First-principles data

* hydroxylated monoclinic HfO2(-111), with 2.3 terminal OH and 2.3 bridging OH per nm², surface Hf atom (bonded to 6 O, and to O of the adsorbate; 1.6 Å below the adsorbate-free surface's top heavy atom) beside the adsorbed product of the step O-AlMeCl* + H2O → O-AlCl(OH)* + CH4 (earlier: AlMe2Cl monomer binds at O-H and loses Me as CH4), coverage 0.76 per nm²: HSE06 ΔSCF on r2SCAN+rVV10 geometries (remark: its lab check passed, but had no case like this; the product may have lower forms; less sure for a transition metal in a compound) core-level Hf 4f7/2 binding-energy shift (relative to the substrate's own line) 0.24 eV